Simulation summary

When Mg$_{4}$PBr$_{5}$ (10$\bar{1}$0) (P$\bar{6}$2m) (d$_{slab}$ = 13.6 Å) is calculated with CHGNet 0.3.0 (machine-learned potential), the E$_{surf}$ is 0.07 J/m².

When the (010) surface of SnGeS2 (Cm) (5.8 Å film) is calculated with DFT (LDA), the E$_{surf}$ is 0.51 J/m².

When the (001) surface of HfTa2C3 (Immm) (4.8 Å film) is calculated with DFT-r2SCAN, the work function Φ is 4.25 eV.

When GeSi$_{2}$ (I$\bar{4}$m2) is calculated with PET-OMAD-S (machine-learned potential), the mean atomic volume is 20.8 Å³ per atom.

When the V$_{\mathrm{In}}^{0}$ defect (site 1 of 4) in In$_{2}$AlP$_{2}$Sb (P3m1) (36-atom supercell) is calculated with DFT-PBE (remark: doubtful: the moment doesn't fit the electron count, so bands are partly filled on this k-mesh), the net μ$_{spin}$ per cell is 0.520 μB and the max. atomic spin moment m$_{s}$ is 0.253 μB.

We ran LDA (VWN) on Al$_{2}$Cu (100) (C2/m) (d$_{slab}$ = 20.1 Å) (remark: doubtful: it includes the strain energy of another functional's geometry) and found that its E$_{surf}$ is 1.11 J/m².

When the V$_{\mathrm{Sr}}^{0}$ defect in Sr$_{2}$HfTiO$_{6}$ (I4/m) (40-atom cell, μ$_{i}$ = μ$_{i}$(pure element)) is calculated with MACE-MPA-0 (machine-learned potential), the defect formation energy is 7.41 eV.

When a film, in (001) orientation, of SiO$_{2}$ (around 9 Å in thickness) is calculated with RPBE+D3, the electron affinity χ is 3.67 eV.

We ran DFT-r2SCAN on MgCd$_{2}$O$_{3}$ (11$\bar{2}$0) (P3m1) (d$_{slab}$ = 8.7 Å) and found that its E$_{surf}$ is 0.95 J/m².

We ran DFT-PBE on TaW$_{3}$Ag (Cm) and found that its mean atomic volume is 16.7 Å³ per atom.

We ran PBE0@PBE on the (10-10) surface of wurtzite GaAs (P63mc) (6.9 Å film) and found that its ionization potential (IP) is 5.67 eV. Measurements on GaAs (F-43m) find an ionisation energy of 5.47 eV (vacuum-cleaved surface).

We ran DFT-PBE on the V$_{\mathrm{Hf}}^{0}$ defect in Hf$_{2}$ZrSe$_{6}$ (R$\bar{3}$) (36-atom cell, μ$_{i}$ = μ$_{i}$(pure element)) (remark: doubtful: it includes the strain energy of another functional's geometry) and found that its defect formation energy is 6.97 eV.

When the (001) surface of AgAs2 (Pnnm) (11.3 Å film) is calculated with DFT-PBEsol (remark: doubtful: it includes the strain energy of another functional's geometry), the E$_{surf}$ is 0.77 J/m².

When B substituting for Si in Sn4SiGe3 (P3m1) (under +3% of biaxial strain in the (0001) plane (on the ordered crystal's own axes), 1 in 4) is calculated with DFT-r2SCAN, the DOS near E$_{F}$ (about ±0.4 eV) is 0.131 states/eV per atom.

When a film, in (110) orientation, of GaSb (around 11 Å in thickness) is calculated with SCAN, the electron affinity χ is 4.18 eV.

We ran DFT-r2SCAN on the Cl$_{\mathrm{O}}$ defect (site 1 of 6) in MgZnO$_{2}$ (P3m1) (x_Cl = 5.56%) and found that its lattice constant a is 3.313 angstrom, its c-axis lattice parameter is 15.49 angstrom, its average distance from the dopant site to its 4 nearest neighbors is 2.468 angstrom and its relative change in volume per atom is 3.739 %.

When Y$_{8}$Bi$_{3}$SbS$_{6}$ (P$\bar{6}$m2) is calculated with DFT-PBEsol, the mean atomic volume is 27.0 Å³ per atom.

We ran DFT-PBE on CaBe$_{2}$As$_{2}$ (C2/m) and found that its lattice constant a is 6.723 angstrom, its cell length b is 3.883 angstrom, its c-axis lattice parameter is 6.811 angstrom, its crystallographic density D$_{x}$ is 3.885 g cm⁻³, its average distance from each atom to its closest neighbor is 2.455 angstrom and its average distance between As and its 4 nearest neighbours is 2.333 angstrom.

We ran DFT-PBEsol on In$_{4}$Sb$_{3}$As (P3m1) and found that its DOS near E$_{F}$ (about ±0.4 eV) is 0.054 states/eV per atom.

When MgCdSe2 (R-3m) is calculated with DFT-PBEsol, the lattice constant a is 3.929 angstrom, the c-axis lattice parameter is 19.20 angstrom, the crystallographic density D$_{x}$ is 5.721 g cm⁻³, the average distance from each atom to its closest neighbor is 2.759 angstrom and the minimum distance between any two atoms is 2.743 angstrom.

We ran DFT-r2SCAN on Sr substituting for Mg in CaMg3O8 (R-3) (1 in 12) (remark: doubtful: it includes the strain energy of another functional's geometry) and found that its energy of substitution is 0.33 eV.

When a (111) slab of awaruite (Ni$_{3}$Fe) (d$_{slab}$ = 4.1 Å) is calculated with DFT-PBE, the max. atomic spin moment m$_{s}$ is 2.906 μB.

When the (100) surface of WRuO4 (Cmmm) (6.8 Å film) is calculated with DFT-PBEsol, the E$_{surf}$ is 1.27 J/m².

When O substituting for N in BC2N (P2221) (under -0.8% of biaxial strain in the (010) plane, 1 in 8) is calculated with DFT-r2SCAN, the energy of substitution is 1.28 eV.

When a neutral Al interstitial in Zr4Al2CN (P-3m1) (32-atom cell, from the pure elements) is calculated with DFT-PBE (remark: doubtful: it includes the strain energy of another functional's geometry), the defect formation energy is -0.14 eV.

When a neutral oxygen-site vacancy (VO) (next to 2 Al and 1 Ga) in InGaAl2O6 (Cm) (relative to the pure elements, supercell of 30 atoms) is calculated with PBE+D3(BJ) (remark: doubtful: it includes the strain energy of another functional's geometry), the defect formation energy is 4.74 eV.

When the (11-20) surface of Si2CGe (R3m) (3.6 Å film) is calculated with DFT-PBE, the theoretical electronic band gap is 0.88 eV.

We ran DFT-PBEsol on an atomically thin sheet of MgI$_{2}$ and found that its ionization potential (IP) is 6.62 eV.

We ran PBE0@PBE on CdZnTe$_{2}$ (11$\bar{2}$0) (P3m1) (d$_{slab}$ = 6.6 Å) and found that its theoretical electronic band gap is 3.38 eV.

When D023 HfAl$_{3}$ (I4/mmm) is calculated with DFT-PBE, the mean atomic volume is 17.2 Å³ per atom.

We ran DFT-HSE06 on ZrSn$_{3}$Se$_{2}$S$_{6}$ (C2/m) (remark: doubtful: it includes the strain energy of another functional's geometry) and found that its mixing enthalpy with respect to P$\bar{3}$m1 ZrSn$_{3}$Se$_{8}$ and P$\bar{3}$m1 ZrSn$_{3}$S$_{8}$ is 7.936 meV per atom.

When Bi$_{3}$SbSe$_{3}$Te$_{3}$ (Cm) is calculated with PBE+D3, the m$_{h}$* (harmonic average over directions) is 0.145 m_e.